Calculations on ZnAl2GeN4 (110) (I-4) with r²SCAN yield a surface energy per unit area of 2.67 J/m^2.

With r²SCAN, we obtain for Ni4AlSi3 (3-1-21) (R3) (spin-restricted) a surface energy per unit area of 1.39 J/m^2.

Calculations on the (210) surface of Be2Si2As3P (C2) with r²SCAN yield a surface energy per unit area of 1.10 J/m^2.

Calculations on ErMg2Hg3 (10-11) (P-3m1) with DFT-LDA yield a surface energy per unit area of 1.00 J/m^2.

Calculations on InAl3As4 (100) (Pmn21) with r2SCAN+rVV10 yield a surface energy per unit area of 0.82 J/m^2.

Calculations on the (110) surface of SrCdSi (F-43m) with r2SCAN+rVV10 yield a surface energy per unit area of 0.70 J/m^2.

Calculations on Li12MgZn12In4Ge16 (100) (I-43m) with GGA-PBEsol yield a surface energy per unit area of 0.54 J/m^2.

Calculations on KTaSb2O6 (201) (Pa-3) with r²SCAN yield a surface energy per unit area of 0.73 J/m^2.

Calculations on Y2Sc2Te3Se2S2 (001) (P2/m) with r²SCAN yield a surface energy per unit area of 0.27 J/m^2.

Calculations on NaTa2CN2 (01-12) (P-3m1) with r²SCAN yield a surface energy per unit area of 1.15 J/m^2.

With r2SCAN+D4, we obtain for Hg2Se (112) (Cmcm) (remark: perhaps lowered by a distortion) a surface energy per unit area of 0.31 J/m^2.

With r2SCAN+rVV10, we obtain for Mg2HgZnSe4 (102) (I-42m) a surface energy per unit area of 0.53 J/m^2.